- a-InGaZnO4 obtained at a quenching rate of 3 K ps⁻¹, In atom (with a share of the trapped electrons; neighbours O at 2.21, 2.26, 2.39, 2.40 and 2.40 Å; nearest metal Ga at 3.07 Å; 1.78 Å from the defect) at an O vacancy (charge 0; the missing O was bonded to 3 In and 1 Zn; nearest metals Zn at 1.7 Å, In at 1.8 Å, In at 2.6 Å, In at 3.1 Å and In at 3.3 Å): r2SCAN meta-GGA (remark: not checked against measurements; a learned potential made the glass; with the core hole its sign may differ) In 1s BE shift (initial state only) vs. mean In BE of the defect-free film 0.13 eV, defect-induced initial-state shift in the In 1s binding energy of the same atom 0.09 eV
- amorphous In-Ga-Zn oxide (In:Ga:Zn = 1:1:4), In atom (bonded to 6 O; 3.53 Å from the defect) at an O vacancy holding two H (charge +2; as one H on metal and a hydroxyl; the missing O was bonded to 1 In and 3 Zn; nearest metals Zn at 1.9 Å, Zn at 2.0 Å, Zn at 2.4 Å, In at 2.6 Å and Ga at 3.1 Å): r2SCAN meta-GGA (remark: not checked against measurements; a learned potential made the glass; without the cell's charged background, about 0.2 eV higher per unit of positive charge; with the core hole its sign may differ) In 1s BE shift (initial state only) vs. mean In BE of the defect-free film -0.42 eV, defect-induced initial-state shift in the In 1s binding energy of the same atom 0.15 eV
- amorphous In-Ga-Zn oxide (In:Ga:Zn = 2:1:1), In atom (neighbours O at 2.03, 2.05, 2.07, 2.19 and 2.52 Å; nearest metal Ga at 3.07 Å; 3.07 Å from the defect) at interstitial H (charge +1; as a hydroxyl; nearest metals Zn at 2.5 Å, In at 2.5 Å, In at 2.6 Å, Ga at 2.7 Å and In at 3.1 Å): r2SCAN meta-GGA (remark: not checked against measurements; a learned potential made the glass; without the cell's charged background, about 0.2 eV higher per unit of positive charge; with the core hole its sign may differ) In 1s BE shift (initial state only) vs. mean In BE of the defect-free film 0.46 eV, defect-induced initial-state shift in the In 1s binding energy of the same atom 0.31 eV
- amorphous In-Ga-Zn oxide (In:Ga:Zn = 4:1:1), In atom (neighbours O at 2.01, 2.11, 2.12, 2.20 and 2.25 Å; nearest metal In at 3.16 Å), defect-free, quenched sample 1: r2SCAN meta-GGA (remark: not checked against measurements; a learned potential made the glass) In 1s BE shift (initial state only) vs. mean In BE of the defect-free film 0.17 eV
- In2O3 (amorphous), In atom (bonded to 6 O; 3.75 Å from the defect) at an O vacancy (charge 0; the missing O was bonded to 4 In; nearest metals In at 1.8 Å, In at 2.2 Å, In at 2.9 Å, In at 3.0 Å and In at 3.1 Å): r2SCAN meta-GGA (remark: not checked against measurements; a learned potential made the glass; it may ionize in a larger cell; includes a lasting rearrangement of the glass; with the core hole its sign may differ) In 1s BE shift (initial state only) vs. mean In BE of the defect-free film 0.21 eV, defect-induced initial-state shift in the In 1s binding energy of the same atom 0.11 eV
- In-Zn-O in the amorphous phase (In:Zn at. ratio 1:1), In atom (bonded to 5 O; to 6 O without the defect; 2.53 Å from the defect) at an O vacancy holding two H (charge 0; as two H on metals; the missing O was bonded to 4 In; nearest metals In at 2.1 Å, In at 2.1 Å, In at 2.3 Å, In at 2.5 Å and In at 3.5 Å): r2SCAN meta-GGA (remark: not checked against measurements; a learned potential made the glass; includes a lasting rearrangement of the glass; with the core hole its sign may differ) In 1s BE shift (initial state only) vs. mean In BE of the defect-free film 0.04 eV, defect-induced initial-state shift in the In 1s binding energy of the same atom 0.31 eV
- In-Ga-Zn oxide (amorphous, 4:2:3 metal atomic ratio), In atom (bonded to 5 O; 3.83 Å from the defect) at interstitial H (charge -1; as H on metal; nearest metals Zn at 1.6 Å, In at 1.9 Å, In at 2.4 Å, In at 3.1 Å and In at 3.2 Å): r2SCAN meta-GGA (remark: not checked against measurements; a learned potential made the glass; usually not the lowest form at this charge; includes a lasting rearrangement of the glass; without the cell's charged background, about 0.2 eV higher per unit of positive charge; with the core hole its sign may differ) In 1s BE shift (initial state only) vs. mean In BE of the defect-free film -0.06 eV, defect-induced initial-state shift in the In 1s binding energy of the same atom -0.29 eV
- In-Zn-O in the amorphous phase (In:Zn at. ratio 1:2), In atom (bonded to 6 O; 3.58 Å from the defect) at an O vacancy (charge 0; the missing O was bonded to 2 In and 2 Zn; nearest metals In at 1.5 Å, Zn at 1.9 Å, In at 2.6 Å, Zn at 3.0 Å and Zn at 3.0 Å): r2SCAN meta-GGA (remark: not checked against measurements; a learned potential made the glass; with the core hole its sign may differ) In 1s BE shift (initial state only) vs. mean In BE of the defect-free film 0.23 eV, defect-induced initial-state shift in the In 1s binding energy of the same atom 0.09 eV
- In-Ga-O in the amorphous phase (In:Ga at. ratio 1:1), In atom (bonded to 6 O; 3.99 Å from the defect) at an O vacancy holding two H (charge +2; as one H on metal and a hydroxyl; the missing O was bonded to 2 In and 1 Ga; nearest metals Ga at 1.9 Å, In at 2.3 Å, In at 2.3 Å, Ga at 3.6 Å and In at 3.7 Å): r2SCAN meta-GGA (remark: not checked against measurements; a learned potential made the glass; without the cell's charged background, about 0.2 eV higher per unit of positive charge; with the core hole its sign may differ) In 1s BE shift (initial state only) vs. mean In BE of the defect-free film 0.26 eV, defect-induced initial-state shift in the In 1s binding energy of the same atom 0.12 eV
- In-Ga-Zn oxide (amorphous, 10:1:1 metal atomic ratio), In atom (bonded to 5 O; 3.56 Å from the defect) at an O vacancy holding two H (charge 0; as two H on metals; the missing O was bonded to 2 In, 1 Ga and 1 Zn; nearest metals Ga at 2.2 Å, Zn at 2.2 Å, In at 2.2 Å, In at 2.3 Å and In at 3.6 Å): r2SCAN meta-GGA (remark: not checked against measurements; a learned potential made the glass; with the core hole its sign may differ) In 1s BE shift (initial state only) vs. mean In BE of the defect-free film 0.01 eV, defect-induced initial-state shift in the In 1s binding energy of the same atom -0.15 eV
- In-Ga-Zn oxide (amorphous, 3:1:1 metal atomic ratio), In atom (bonded to 5 O; 3.71 Å from the defect) at an O vacancy holding one H (charge -1; as H on metal; the missing O was bonded to 2 In and 1 Zn; nearest metals Ga at 1.1 Å, Zn at 1.8 Å, Zn at 2.0 Å, In at 3.3 Å and Zn at 3.4 Å): r2SCAN meta-GGA (remark: not checked against measurements; a learned potential made the glass; it may ionize in a larger cell; metals trap two of the electrons, and in HSE06 such forms are almost never as stable as charge +1; without the cell's charged background, about 0.2 eV higher per unit of positive charge; with the core hole its sign may differ) In 1s BE shift (initial state only) vs. mean In BE of the defect-free film 0.31 eV, defect-induced initial-state shift in the In 1s binding energy of the same atom 0.03 eV
- In-Ga-Zn oxide (amorphous, 2:1:2 metal atomic ratio), In atom (bonded to 5 O and 1 H; to 5 O without the defect; 2.00 Å from the defect) at interstitial H (charge -1; as H on metal; nearest metals In at 1.8 Å, In at 2.0 Å, In at 3.0 Å, Ga at 3.0 Å and Zn at 3.2 Å): r2SCAN meta-GGA (remark: not checked against measurements; a learned potential made the glass; usually not the lowest form at this charge; without the cell's charged background, about 0.2 eV higher per unit of positive charge; with the core hole its sign may differ) In 1s BE shift (initial state only) vs. mean In BE of the defect-free film -0.20 eV, defect-induced initial-state shift in the In 1s binding energy of the same atom -0.41 eV
- amorphous In-Ga-Zn oxide (In:Ga:Zn = 3:1:2), In atom (bonded to 6 O; 3.26 Å from the defect) at interstitial H (charge -1; as H on metal; nearest metals Ga at 1.8 Å, In at 1.8 Å, Zn at 2.9 Å, In at 3.0 Å and In at 3.3 Å): r2SCAN meta-GGA (remark: not checked against measurements; a learned potential made the glass; usually not the lowest form at this charge; without the cell's charged background, about 0.2 eV higher per unit of positive charge; with the core hole its sign may differ) In 1s BE shift (initial state only) vs. mean In BE of the defect-free film -0.30 eV, defect-induced initial-state shift in the In 1s binding energy of the same atom -0.01 eV
- amorphous In-Zn oxide (In:Zn = 1:3), In atom (bonded to 5 O; 3.36 Å from the defect) at an O vacancy holding two H (charge 0; as two H on metals; the missing O was bonded to 1 In and 3 Zn; nearest metals Zn at 1.9 Å, Zn at 2.1 Å, Zn at 2.2 Å, In at 2.3 Å and Zn at 3.0 Å): r2SCAN meta-GGA (remark: not checked against measurements; a learned potential made the glass; with the core hole its sign may differ) In 1s BE shift (initial state only) vs. mean In BE of the defect-free film -0.05 eV, defect-induced initial-state shift in the In 1s binding energy of the same atom 0.01 eV
- In-Ga-Zn oxide (amorphous, 5:1:6 metal atomic ratio), In atom (bonded to 5 O and 1 H; to 5 O without the defect; 2.23 Å from the defect) at an O vacancy holding two H (charge 0; as two H on metals; the missing O was bonded to 1 In and 3 Zn; nearest metals Zn at 1.9 Å, Zn at 1.9 Å, In at 2.1 Å, Zn at 2.2 Å and In at 3.6 Å): r2SCAN meta-GGA (remark: not checked against measurements; a learned potential made the glass; with the core hole its sign may differ) In 1s BE shift (initial state only) vs. mean In BE of the defect-free film 0.21 eV, defect-induced initial-state shift in the In 1s binding energy of the same atom -0.13 eV
- amorphous In-Ga oxide (In:Ga = 2:1), In atom (bonded to 6 O; 3.34 Å from the defect) at interstitial H (charge -1; as a hydroxyl; nearest metals Ga at 2.4 Å, In at 2.6 Å, In at 2.6 Å, Ga at 2.8 Å and In at 2.9 Å): r2SCAN meta-GGA (remark: not checked against measurements; a learned potential made the glass; metals trap two of the electrons, and in HSE06 such forms are almost never as stable as charge +1; without the cell's charged background, about 0.2 eV higher per unit of positive charge; with the core hole its sign may differ) In 1s BE shift (initial state only) vs. mean In BE of the defect-free film 0.19 eV, defect-induced initial-state shift in the In 1s binding energy of the same atom 0.06 eV
- In-Ga-Zn oxide (amorphous, 5:1:3 metal atomic ratio), In atom (bonded to 6 O; to 5 O without the defect; 2.71 Å from the defect) at an O vacancy holding two H (charge +2; as one H on metal and a hydroxyl; the missing O was bonded to 3 In and 1 Zn; nearest metals In at 2.0 Å, In at 2.5 Å, In at 2.6 Å, Zn at 2.6 Å and In at 3.6 Å): r2SCAN meta-GGA (remark: not checked against measurements; a learned potential made the glass; without the cell's charged background, about 0.2 eV higher per unit of positive charge; with the core hole its sign may differ) In 1s BE shift (initial state only) vs. mean In BE of the defect-free film -0.04 eV, defect-induced initial-state shift in the In 1s binding energy of the same atom 0.34 eV